Computed values

clean (100) surface of TiN, reaction [C3H3N2]* + Ru(EtCp)2 → EtCp* + [C3H3N2]Ru(EtCp)* (Ru(EtCp)2 = bis(ethylcyclopentadienyl)ruthenium) at a full inhibitor layer of imidazole (bound by imidazole → C3H3N2* + ½ H2; 3.9 per nm²), less one molecule per cell,, 1.78 nm² cell by rev-vdW-DF2//r2SCAN+rVV10 (remark: not checked against measurements; a lower path may exist; from a constrained structure, not a true saddle; the constraint may raise the top) -> transition-state energy (relative to the separated reactants) 0.46 eV, activation barrier (from the adsorbed state) 1.65 eV
bare rhodium(111), reaction Hf(NMe2)4 → Hf(NMe2)3* + NMe2* (Hf(NMe2)4 = tetrakis(dimethylamido)hafnium) at a full inhibitor layer of aniline (bound by aniline → C6H6N* + ½ H2; 3.0 per nm²), 0.99 nm² cell by optB88-vdW//r2SCAN+rVV10 (remark: not checked against measurements; an unconfirmed saddle; its electronic state is in doubt; r2SCAN+rVV10's magnetism here may be an artefact; the inhibitors move aside, over an unknown barrier) -> transition-state energy (relative to the separated reactants) 0.30 eV, activation barrier (from the adsorbed state) 1.63 eV, shift of the transition-state energy by the inhibitor (inhibited less uninhibited surface, each at its best site) 2.84 eV
bare W₂N(001) with the tetragonal β-Mo₂N structure, reaction Ru(EtCp)2 → C14H17Ru* + H* (by C-H scission, on the surface's metal atoms; Ru(EtCp)2 = bis(ethylcyclopentadienyl)ruthenium) at a full inhibitor layer of (dimethylamino)trimethylsilane (bound by SiMe3(NMe2) → SiC5H14N* + ½ H2; 2.0 per nm²), less one molecule per cell,, 1.46 nm² cell by rev-vdW-DF2//r2SCAN+rVV10 (remark: not checked against measurements; an unconfirmed saddle; its electronic state is in doubt; the slab has a lower form) -> transition-state energy (relative to the separated reactants) -0.23 eV, activation barrier (from the adsorbed state) 0.54 eV, shift of the transition-state energy by the inhibitor (inhibited less uninhibited surface, each at its best site) 3.18 eV
Si₀.₅Ge₀.₅(100) terminated with OH on the Si atom and H on the Ge atom of every dimer, on alternate sides of the row, reaction O-H* + MoF6 → O-MoF5* + HF, 1.22 nm² cell by rev-vdW-DF2//r2SCAN+rVV10 (remark: r2SCAN+rVV10 missed its lab check on barriers; one random arrangement of the alloy) -> transition-state energy (relative to the separated reactants) -0.29 eV
hydroxylated wurtzite ZnO(0001), with 5.6 bridging OH per nm², reaction HfCl4 → HfCl3* + Cl* at a full inhibitor layer of butanethiol (bound by BuSH + OH* → C4H9S* + H2O; 5.5 per nm²), less one molecule per cell,, 1.44 nm² cell by optB88-vdW//r2SCAN+rVV10 (remark: not checked against measurements; the polar slab has an unscreened field; the top may be a constrained point on the way into the layer; the top of the way in, as none of the reaction's own was located) -> transition-state energy (relative to the separated reactants) 0.45 eV
OH-terminated wz-CoO(0001), 5.7 bridge-bonded OH per nm², a model for cobalt's native oxide, reaction Ru(tmm)(CO)3 → Ru(tmm)(CO)2* + CO (Ru(tmm)(CO)3 = tricarbonyl(trimethylenemethane)ruthenium) at a full inhibitor layer of (dimethylamino)trimethylsilane (bound by SiMe3(NMe2) + H* → SiC3H9* + C2H7N; 2.8 per nm²), 1.40 nm² cell by HSE06-D3(BJ)//r2SCAN+rVV10 (remark: not checked against measurements; from a constrained structure, not a true saddle) -> transition-state energy (relative to the separated reactants) 4.12 eV, activation barrier (from the adsorbed state) 4.53 eV, shift of the transition-state energy by the inhibitor (inhibited less uninhibited surface, each at its best site) 2.93 eV
bare Ru(10-10), reaction MoCl5 → MoCl4* + Cl* at a full inhibitor layer of (dimethylamino)trimethylsilane (bound by SiMe3(NMe2) → SiC5H14N* + ½ H2; 2.2 per nm²), less one molecule per cell,, 0.92 nm² cell by r2SCAN+rVV10 (remark: not checked against measurements; r2SCAN+rVV10's magnetism here may be an artefact) -> transition-state energy (relative to the separated reactants) -5.94 eV, activation barrier (from the adsorbed state) 0.42 eV, shift of the transition-state energy by the inhibitor (inhibited less uninhibited surface, each at its best site) 1.20 eV, reaction energy (from the separated reactants to the adsorbed products) -6.61 eV
bare W(110), reaction [C8H18O3P]H* + MoCl5 → [C8H18O3P]MoCl4* + HCl at a full inhibitor layer of octylphosphonic acid (bound by OctPO3H2 → PC8H18O3* + ½ H2; 5.4 per nm²), 1.48 nm² cell by r2SCAN+rVV10 (remark: not checked against measurements; from a constrained structure, not a true saddle) -> transition-state energy (relative to the separated reactants) 1.51 eV
amorphous HfO₂ with 6.7 OH per 100 Å² of surface, reaction O-H* + HfCl4 → O-HfCl3* + HCl at a full inhibitor layer of butyltrihydroxysilane (bound by Si(nBu)(OH)3 + OH* → SiC4H11O3* + H2O; 4.2 per nm²), less one molecule per cell,, 1.19 nm² cell by rev-vdW-DF2//r2SCAN+rVV10 (remark: not checked against measurements; from a constrained structure, not a true saddle; one patch of a glass that a learned potential made; the reference layer relaxed to a lower form) -> transition-state energy (relative to the separated reactants) -0.08 eV, activation barrier (from the adsorbed state) 1.28 eV, shift of the transition-state energy by the inhibitor (inhibited less uninhibited surface, each at its best site) 1.24 eV
bare molybdenum(110), reaction HfCp2Me2 → HfC6H8* + C5H5* + CH3* (in which further bonds part too; HfCp2Me2 = bis(cyclopentadienyl)dimethylhafnium), 1.12 nm² cell by RPBE//r2SCAN+rVV10 (remark: r2SCAN+rVV10 missed its lab check on barriers; a higher saddle may lie on the way; other bonds change too; the saddle covers only part of the step) -> transition-state energy (relative to the separated reactants) 0.88 eV, largest barrier from a minimum on the path itself 0.39 eV
amorphous Si3N4 with 4.3 NH2 and 4.3 NH per nm², reaction N-H* + Ru(tmm)(CO)3 → N-Ru(CO)3(tmm·H)* (Ru(tmm)(CO)3 = tricarbonyl(trimethylenemethane)ruthenium) at a full inhibitor layer of pinacolborane (bound by HBpin + H* → BC6H12O2* + H2; 1.7 per nm²), 1.16 nm² cell by optB88-vdW//r2SCAN+rVV10 (remark: not checked against measurements; its edge-sharing tetrahedra may be unusually reactive; one patch of a glass that a learned potential made; the slab has a lower form) -> transition-state energy (relative to the separated reactants) 0.50 eV, activation barrier (from the adsorbed state) 1.26 eV, shift of the transition-state energy by the inhibitor (inhibited less uninhibited surface, each at its best site) 0.37 eV, reaction energy (from the separated reactants to the adsorbed products) 0.05 eV
amorphous MoO3 with 4.1 OH per nm² (a model of molybdenum's native oxide), reaction Ru(tmm)(CO)3 → Ru(tmm)(CO)2* + CO (Ru(tmm)(CO)3 = tricarbonyl(trimethylenemethane)ruthenium) at a full inhibitor layer of ethanol (bound by EtOH + OH* → C2H5O* + H2O; 3.4 per nm²), 1.46 nm² cell by optB88-vdW//r2SCAN+rVV10 (remark: not checked against measurements; from a constrained structure, not a true saddle; one patch of a glass that a learned potential made) -> transition-state energy (relative to the separated reactants) 0.79 eV, activation barrier (from the adsorbed state) 1.73 eV, shift of the transition-state energy by the inhibitor (inhibited less uninhibited surface, each at its best site) 0.30 eV
amorphous Al₂O₃ with 7.2 OH per 100 Å² of surface, reaction [C6H6N]* + GaCl3 → Cl* + [C6H6N]GaCl2 at a full inhibitor layer of aniline (bound by aniline + OH* → C6H6N* + H2O; 4.5 per nm²), 1.11 nm² cell by rev-vdW-DF2//r2SCAN+rVV10 (remark: not checked against measurements; an unconfirmed saddle; one patch of a glass that a learned potential made; the slab has a lower form) -> transition-state energy (relative to the separated reactants) 1.24 eV, activation barrier (from the adsorbed state) 1.73 eV
hydroxylated α-cristobalite SiO₂(101) (4.9 single silanols/nm²), reaction Ru(tmm)(CO)3 → Ru(tmm)(CO)2* + CO (Ru(tmm)(CO)3 = tricarbonyl(trimethylenemethane)ruthenium) at a full inhibitor layer of (dimethylamino)trimethylsilane (bound by SiMe3(NMe2) + H* → SiC3H9* + C2H7N; 2.5 per nm²), 1.63 nm² cell by optB88-vdW//r2SCAN+rVV10 (remark: not checked against measurements) -> transition-state energy (relative to the separated reactants) 1.92 eV, activation barrier (from the adsorbed state) 2.54 eV, shift of the transition-state energy by the inhibitor (inhibited less uninhibited surface, each at its best site) 1.02 eV, reaction energy (from the separated reactants to the adsorbed products) 1.56 eV, reaction energy (from the separated reactants to the separated products) 1.64 eV
pristine C54-TiSi₂(001), reaction Hf(NMe2)4 → Hf(NMe2)3* + NMe2* (Hf(NMe2)4 = tetrakis(dimethylamido)hafnium) at a full inhibitor layer of ethanol (bound by EtOH → C2H5O* + H*; 5.1 per nm²), less one molecule per cell,, 1.57 nm² cell by optB88-vdW//r2SCAN+rVV10 (remark: not checked against measurements; a lower path may exist; from a constrained structure, not a true saddle; the slab has a lower form) -> transition-state energy (relative to the separated reactants) 0.36 eV, activation barrier (from the adsorbed state) 1.41 eV, shift of the transition-state energy by the inhibitor (inhibited less uninhibited surface, each at its best site) 3.06 eV
uncovered cubic TaN(100) in a distorted form, reaction MoO2Cl2 → MoO2Cl* + Cl* at a full inhibitor layer of pyridine (bound by pyridine → C5H4N* + ½ H2; 5.2 per nm²), less one molecule per cell,, 1.54 nm² cell by rev-vdW-DF2//r2SCAN+rVV10 (remark: not checked against measurements; a lower path may exist; from a constrained structure, not a true saddle; its electronic state is in doubt; the ideal slab's distortion is peculiar to this cell; the top may be a constrained point on the way into the layer) -> transition-state energy (relative to the separated reactants) -0.85 eV, shift of the transition-state energy by the inhibitor (inhibited less uninhibited surface, each at its best site) 4.07 eV
disordered RuO₂/Ru(0001) with 3.8 OH nm⁻², a stand-in for ruthenium's native oxide, reaction [C4H9O3P]H* + Ru(EtCp)2 → [C4H9O3P]Ru(EtCp)* + EtCpH (Ru(EtCp)2 = bis(ethylcyclopentadienyl)ruthenium) at a full inhibitor layer of butylphosphonic acid (bound by BuPO3H2 + OH* → PC4H10O3* + H2O; 3.8 per nm²), less one molecule per cell,, 1.57 nm² cell by r2SCAN+rVV10 (remark: not checked against measurements; from a constrained structure, not a true saddle; its electronic state is in doubt; one patch of a glass that a learned potential made; the reference layer relaxed to a lower form) -> transition-state energy (relative to the separated reactants) 1.39 eV
bare platinum(111), reaction MoCl5 → MoCl4* + Cl* at a full inhibitor layer of butanethiol (bound by BuSH → C4H9S* + ½ H2; 5.4 per nm²), 1.67 nm² cell by r2SCAN+rVV10 (remark: not checked against measurements; an unconfirmed saddle; includes a rearrangement of the surface; the inhibitors move aside, over an unknown barrier) -> transition-state energy (relative to the separated reactants) 0.60 eV, shift of the transition-state energy by the inhibitor (inhibited less uninhibited surface, each at its best site) 3.71 eV
bare cobalt(0001), reaction CoCp(CO)2 → Co(CO)2* + C5H5* (CoCp(CO)2 = dicarbonyl(cyclopentadienyl)cobalt) at a full inhibitor layer of butanethiol (bound by BuSH → C4H9S* + ½ H2; 6.1 per nm²), 1.47 nm² cell by r2SCAN+rVV10 (remark: not checked against measurements; the inhibitors move aside, over an unknown barrier; the top may be a constrained point on the way into the layer) -> transition-state energy (relative to the separated reactants) 3.23 eV, shift of the transition-state energy by the inhibitor (inhibited less uninhibited surface, each at its best site) 5.92 eV
bare copper(111), reaction Ta(NtBu)(NMe2)3 → Ta(NtBu)(NMe2)2* + NMe2* (Ta(NtBu)(NMe2)3 = (tert-butylimido)tris(dimethylamido)tantalum) at a full inhibitor layer of butanethiol (bound by BuSH → C4H9S* + ½ H2; 6.1 per nm²), 1.48 nm² cell by r2SCAN+rVV10 (remark: not checked against measurements; a higher saddle may lie on the way; a surface atom is drawn up, over an unknown barrier; from a constrained structure, not a true saddle; includes a rearrangement of the surface) -> transition-state energy (relative to the separated reactants) 2.10 eV, activation barrier (from the adsorbed state) 2.65 eV, shift of the transition-state energy by the inhibitor (inhibited less uninhibited surface, each at its best site) 3.48 eV
OH-terminated a-WO₃ (4.1 OH/nm²) as a model for tungsten native oxide, reaction O-[C5H13O2Si]* + HfCl4 → O-HfCl3* + [C5H13O2Si]Cl at a full inhibitor layer of trimethoxy(propyl)silane (bound by Si(nPr)(OMe)3 + H* → SiC5H13O2* + CH4O; 2.0 per nm²), less one molecule per cell,, 1.46 nm² cell by ωB97M-V//r2SCAN+rVV10 (remark: not checked against measurements; a higher saddle may lie on the way; an unconfirmed saddle; one patch of a glass that a learned potential made) -> transition-state energy (relative to the separated reactants) 0.80 eV, activation barrier (from the adsorbed state) 2.53 eV
bare NiAl(110), reaction MoO2Cl2 → MoOCl2* + O* at a full inhibitor layer of butanethiol (bound by BuSH → C4H9S* + ½ H2; 6.5 per nm²), less one molecule per cell,, 0.92 nm² cell by optB88-vdW//r2SCAN+rVV10 (remark: not checked against measurements; from a constrained structure, not a true saddle; the inhibitors move aside, over an unknown barrier; the reference layer relaxed to a lower form; the top may be a constrained point on the way into the layer) -> transition-state energy (relative to the separated reactants) -0.13 eV, shift of the transition-state energy by the inhibitor (inhibited less uninhibited surface, each at its best site) 1.68 eV
unpassivated (111)-oriented CoSi₂ with a terminal Si-Co-Si trilayer, reaction [C4H9S]* + Hf(NMe2)4 → NMe2* + [C4H9S]Hf(NMe2)3 (Hf(NMe2)4 = tetrakis(dimethylamido)hafnium) at a full inhibitor layer of butanethiol (bound by BuSH → C4H9S* + H*; 3.6 per nm²), less one molecule per cell,, 1.10 nm² cell by optB88-vdW//r2SCAN+rVV10 (remark: not checked against measurements) -> transition-state energy (relative to the separated reactants) 0.31 eV, activation barrier (from the adsorbed state) 1.70 eV, reaction energy (from the separated reactants to the adsorbed products) 0.27 eV, reaction energy (from the separated reactants to the separated products) 0.47 eV
OH-terminated hexagonal La₂O₃(0001) at a coverage of 10.0 OH nm⁻², reaction Ru(tmm)(CO)3 → RuC7H6O3* (in which the surface's O-H bond parts; Ru(tmm)(CO)3 = tricarbonyl(trimethylenemethane)ruthenium), 1.20 nm² cell by rev-vdW-DF2//r2SCAN+rVV10 (remark: r2SCAN+rVV10 missed its lab check on barriers; the slab has a lower form; the surface has many forms, and lower ones may exist) -> transition-state energy (relative to the separated reactants) -0.01 eV